Computed values

Ir(111) with no preadsorbed species, band of the antisymmetric deformation of CH3 bonded to Pt (mixed with the antisymmetric deformation of CH3 bonded to C; antisymmetric deformation of CH3 bonded to Ir; 5 modes per cell) at the reacting site after the step Pt(MeCp)Me3 → Pt(MeCp)Me2* + Me*, 1.0 nm² cell | rev-vdW-DF2 (remark: not checked against measurements; other bonds also changed, which the equation doesn't show; the product may have lower forms) | out-of-plane IR intensity per cell: 1.4 km/mol